Formula; Symmetry; Case; Method; Remark; Result; lab value
Cu2Ni(0001); P-3m1, no. 164; 6.1 Å film; HSE06 hybrid DFT; -; density of states within about 0.2 eV of the Fermi level 0.400 states/eV per atom; -
Ba2Pd3AgSb4; P-4m2; neutral Ag interstitial, 30-atom cell; r2SCAN meta-GGA; -; largest shift of a host atom 0.442 Å; -
AsGaSZn; R3m, no. 160; substitutional germanium on the gallium site, 1 in 13; DFT (PBEsol); doubtful; substitution energy 1.45 eV; -
Ni2PdPtSi4; Pm, no. 6; -; LAK; -; calculated band gap 0.00 eV; -
AgF4Mg; P2_1/c, no. 14; neutral hydrogen interstitial, 24-atom cell, from the pure elements; DFT-LDA; doubtful: it includes the strain energy of another functional's geometry; formation energy -1.94 eV; -
Cu5Pd4; I4/mmm, no. 139; -; DFT (PBEsol); -; lowest optical phonon at the zone centre (negative if imaginary) 99.88 cm⁻¹; -
Nb3Ru4Ga; R-3m; neutral Nb vacancy (14-fold site), 32-atom cell, from the pure elements; HSE06 hybrid DFT; doubtful: it includes the strain energy of another functional's geometry; formation energy 0.92 eV; -
Ta3VW4(110); P4/mmm, no. 123; 6.7 Å film; r2SCAN meta-GGA; -; "mean distance to the nearest neighbour 2.701 Å; distance between the film's outermost nuclei 4.513 Å; shortest distance between two atoms 2.589 Å"; -
CrO4Pd(110); I4_1md, no. 109; 6.7 Å film; DFT-LDA; doubtful: it includes the strain energy of another functional's geometry; surface energy 0.84 J/m²; -
S5SeZr3; P1, no. 1; -; r2SCAN+D3(BJ); -; "lattice constant a 3.691 Å; lattice constant b 5.920 Å; lattice constant c 9.758 Å"; -
Y4Au3Zn; P4/mmm; Ni substituting for Zn, 1 in 4; r2SCAN meta-GGA; -; "lattice constant a 3.568 Å; lattice constant c 14.26 Å; mean distance from the doped site to its 14 nearest neighbours 3.258 Å; change in volume per atom -0.989 %"; -
CdMnNbO6Zn; P1, no. 1; -; r2SCAN meta-GGA; -; "hole mass (harmonic mean over directions) 1.293 m_e; shear modulus (Hill average) 67.47 GPa; Young's modulus (Hill average) 175.9 GPa; largest spin moment on one atom 3.387 μB; energy of mixing from Zn2MnNbO6 and Cd2MnNbO6 in the P1 structure 15.76 meV/atom; Poisson's ratio (Hill average) 0.303"; -
MgS2Se2Zn3; R3m, no. 160; neutral missing sulfur atom (next to 4 Zn), 32-atom cell, from the pure elements; WC; doubtful: it includes the strain energy of another functional's geometry; formation energy 3.90 eV; -
MgNi3; P-4m2; neutral Ni vacancy (12-fold site), 24-atom cell; MS-B86bl; -; density of states within about 0.4 eV of the Fermi level 1.137 states/eV per atom; -
Al7Sr3Zn2; C2/m, no. 12; neutral missing aluminum atom (7-fold site), 36-atom cell; r2SCAN meta-GGA; -; "mean outward shift of the defect site's first shell of neighbours 0.006 Å; largest shift of a host atom 0.130 Å"; -
InScSe3Zn(110); Cmcm, no. 63; 3.7 Å film; DFT (PBEsol); -; surface energy 0.58 J/m²; -
BC3Sc3; P4/mmm, no. 123; neutral missing scandium atom (6-fold site), 28-atom cell; r2SCAN meta-GGA; -; density of states within about 0.4 eV of the Fermi level 0.200 states/eV per atom; -
hexagonal ditungsten trinitride; -; freestanding sheet, 3 layers; r2SCAN+D3(BJ); -; "mean distance to the nearest neighbour 2.045 Å; height between the outermost atoms 20.55 Å; mean spacing of the layers 7.707 Å"; -
Nb4MnFe5Al2; Amm2; -; DFT (PBEsol); -; volume 13.3 Å³ per atom; -
MnFe3Co; Imm2; -; HSE06 hybrid DFT; -; "density of states within about 0.2 eV of the Fermi level 0.348 states/eV per atom; spin polarisation near the Fermi level -44.24 %"; -
Ca2Ga2O5; Ima2, no. 46; -; PBE0; -; "calculated widest gap near the Fermi level 4.744 eV; calculated gap between filled and empty levels 4.744 eV"; -
Nb6Ni7; -; (10-11)-oriented slab, about 8 Å thick, with Ti for the outermost Nb; BEEF-vdW; -; density of states within about 0.2 eV of the Fermi level 1.249 states/eV per atom; -
Mo3W4(110); C2/m, no. 12; 8.6 Å film; HSEsol; doubtful: it includes the strain energy of another functional's geometry; surface energy 4.09 J/m²; -
Li2MgO4Ru; P2/m, no. 10; -; r2SCAN meta-GGA; -; "lattice constant a 5.047 Å; lattice constant b 3.040 Å; lattice constant c 5.076 Å"; -
K2AuAgO4; Amm2; (010) surface, 10.7 Å film; HSE06 hybrid DFT; -; calculated band gap 1.75 eV; -
Cu4C4N4TeSeS2; Cm; -; rev-vdW-DF2; doubtful: it includes the strain energy of another functional's geometry; energy of mixing from Cu2C2N2SeS and Cu2C2N2TeS in the Pm structure 2.129 meV/atom; -
Au2Cs3I; P4/mmm, no. 123; substitutional zinc on the gold site, 12.5% Zn; r2SCAN meta-GGA; -; "lattice constant a 4.479 Å; lattice constant c 13.00 Å; mean distance from the doped site to its 14 nearest neighbours 4.106 Å; change in volume per atom 1.988 %"; -
Al3Co2NbTi2; Pmm2, no. 25; -; r2SCAN+rVV10; -; "density of states within about 0.4 eV of the Fermi level 0.665 states/eV per atom; spin polarisation near the Fermi level 20.22 %; largest spin moment on one atom 1.277 μB"; -
C3CoS6Ta6; C2/m, no. 12; -; PBEsol+DMFT; -; "largest lasting moment of a d shell in the paramagnet 1.616 μB; largest instantaneous moment of a d shell 1.835 μB"; -
ClH2HgN; Pmma, no. 51; -; HSE06+D3; -; "lattice constant a 6.790 Å; lattice constant b 4.385 Å; lattice constant c 5.079 Å; density 5.536 g/cm³; mean distance to the nearest neighbour 1.489 Å; mean distance from Cl to its 2 nearest neighbours 2.287 Å"; ClH2HgN (phase not stated): density 5.38 g/cm³ (298 K)
Ag2GeS2Te(010); Imm2, no. 44; 11.9 Å film; r2SCAN meta-GGA; -; electron affinity 4.62 eV; -
AsMo4P3; Pm, no. 6; -; DFT (PBEsol); -; "longitudinal speed of sound in a polycrystal 6.845 km/s; transverse speed of sound in a polycrystal 3.846 km/s; elastic Debye temperature 521.5 K"; -